Simulation summary

Q: What does r2SCAN+rVV10 give for Rb2Li2P2Se6 (C2/m)?
A: The electric field gradient V_zz at Rb is 3.54 ×10²¹ V/m², the EFG asymmetry parameter η at the Rb site is 0.32, the magnitude of the Rb quadrupole coupling constant is 11.4 MHz, the highest pure quadrupole resonance frequency of rubidium is 5.82 MHz, the electric field gradient V_zz at Li is 0.154 ×10²¹ V/m² and the EFG asymmetry parameter η at the Li site is 0.77.

Q: What does DFT (r2SCAN) give for YMg2Ag3 (P4/mmm)?
A: The orbital-resolved DOS at E_F for Y 4d (eV⁻¹ per Y atom) is 0.93 and the orbital-resolved DOS at E_F for Ag 4d (eV⁻¹ per Ag atom) is 0.040.

Q: What does DFT (r2SCAN) give for Sc3Ni2Al (P4/mmm)?
A: The average Bader volume per Sc atom is 11.4 Å³, the average Bader volume per Ni atom is 21.1 Å³ and the average Bader volume per Al atom is 25.1 Å³.

Task: estimate the hybrid DFT (HSE06) result for CaMnNiP2 (I-4m2).
Answer: calculated bandgap energy 0.00 eV

Task: estimate the r2SCAN+rVV10 result for Y8SiTe3S3 (R-3m).
Answer: volume-normalized absorption cross section of a small nanosphere in water (400–700 nm) 23 μm²/μm³ and volume-normalized absorption cross section of a small nanosphere in water (700–1350 nm) 11 μm²/μm³

Q: What does DFT (r2SCAN) give for ZnIn2SnP4 (I-42m)?
A: The modulus of elasticity in shear is 38.2 GPa, the Young's modulus is 97.1 GPa, the Poisson ratio (ν) is 0.27, the calculated density is 4.62 g cm⁻³, the bulk modulus under hydrostatic loading is 70.6 GPa and the universal anisotropy is 0.60.

Task: estimate the DFT (r2SCAN) result for SrAg3In (Cm).
Answer: elastic stiffness constant C44 5.9 GPa, elastic stiffness constant C55 22.0 GPa, elastic stiffness constant C66 22.7 GPa, elastic stiffness constant C15 -2.1 GPa, elastic stiffness constant C25 -3.1 GPa and elastic stiffness constant C35 -7.4 GPa

Q: What does DFT (r2SCAN) give for La3Cu2Sn4 (C2/m)?
A: The DOS(E_F) is 0.47 per eV per atom.

Task: estimate the DFT (r2SCAN) result for BaCu2Ga3 (P6/mmm).
Answer: ΔE_f -0.27 eV atom⁻¹

Q: What does DFT (r2SCAN) give for Pd7Ga (Fm-3m)?
A: The DOS(E_F) is 1.35 per eV per atom.

Q: What does hybrid DFT (HSE06) give for rubidium tetrachlorochromate(II) (Cmce)?
A: The magnitude of the largest Cr magnetic moment within atomic spheres is 3.46 μB.
Measurements on Rb2CrCl4 (K2NiF4 type, I4/mmm) find an ordered moment of 3.8 μB (for Cr, 4.3 K, neutron scattering).

Task: estimate the DFT (r2SCAN) result for MgSnTeO6 (P321).
Answer: bulk modulus K 150 GPa

Task: estimate the DFT (r2SCAN) result for Nb2NiAu (P4/mmm).
Answer: average Bader volume per Nb atom 14.4 Å³, average Bader volume per Ni atom 13.6 Å³ and average Bader volume per Au atom 20.5 Å³

Task: estimate the DFT (r2SCAN) result for Tl2DyScS4 (P2/m).
Answer: electron effective mass perpendicular to the ab plane 0.65 m_e, b-axis electron effective mass 0.77 m_e and electron m* (∥ a) 1.0 m_e

Task: estimate the DFT (r2SCAN) result for ScRh6Sn4 (P-6m2).
Answer: ε″ (interband, 0.5 eV) 56, ε″ (interband, 0.75 eV) 43, ε″ (interband, 1 eV) 41, ε″ (interband, 1.25 eV) 33, ε″ (interband, 1.5 eV) 26 and ε″ (interband, 2 eV) 19

Task: estimate the DFT (r2SCAN) result for Sr2Pd5Si3 (Ibam).
Answer: hyperbolic bandwidth 0.00 eV and mean imaginary dielectric constant ε₂ due to interband transitions at wavelengths of 800 to 2500 nm 44